Simulation summary

We ran r2SCAN+rVV10 on LiAuI₃Br in No. 7 and found that its theoretical band gap is 0.8 eV.